Computed values

Calculations on the (001) surface of BaP₄Te₂ [Pnma, orthorhombic] (outermost layer P, subsurface P and BaTe, from the bulk band edges) with r2SCAN+rVV10 yield a CBM depth below vacuum of 3.75 eV. Calculations on Cl migration by the vacancy mechanism in ZrO2 [P21/c] (monoclinic, on O's site, paired with a vacancy of O, charge +1) with r2SCAN (remark: At the highest saddle the closed shell isn't the lowest electronic state) yield a ΔEm for migration in the (1 0 0) plane of 2.49 eV and a three-dimensional diffusion barrier (upper limit) of 2.84 eV. With r2SCAN+rVV10 with HSE06 band edges, we obtain for an O interstitial in TmOI [P4/nmm, tetragonal] (in the growth that favours it most) (remark: further charges may be stable) a formation energy with the Fermi level at midgap of 3.40 eV. Calculations on a Br dopant on a Se site in AsSe₂ [C2, monoclinic] (site 4c at 0.17 0.79 0.85) with r2SCAN+rVV10 with HSE06 band edges yield a no. of unpaired e⁻ (charge +1) of 0.00, a no. of unpaired e⁻ (charge 0) of 1 and a no. of unpaired e⁻ (charge -1) of 0.00. Calculations on Si on P's site in CaP [P-62m] (site 2e at 0 0 0.3) with r2SCAN with HSE06 band edges yield a (+1/0) defect level above the top of the valence band of 0.17 eV, a (+1/0) defect level below the bottom of the conduction band of 0.83 eV, a (0/-1) defect level above the top of the valence band of 0.58 eV and a (0/-1) defect level below the bottom of the conduction band of 0.43 eV. With HSE06, we obtain for the (112̄0) surface of 8H-SiC (outermost layer SiC, subsurface SiC, from the bulk band edges) a CBM depth below vacuum of 3.86 eV. Experimentally, SiC (6H, P63mc) has an electron affinity of 3.45 eV. With r2SCAN, we obtain for the (110) surface of Na₂LiGaAs₂ [Cmce, orthorhombic] (outermost layer Na, subsurface As and Ga) a surface relaxation Δz of the outer Na atoms (relative to the slab center, outward positive) of -0.11 Å. Calculations on a F dopant on an O site in CsTa₃O₆(SeO₃)₂ [P3̄m1, trigonal] (site 6i at 0.17 0.83 0.39, in the growth that favours it most) with r2SCAN with HSE06 band edges yield a defect formation energy ΔHD,q (q = +1, EF = EV) of -2.35 eV and a defect formation energy ΔHD,q (q = 0, EF = EV) of 1.78 eV.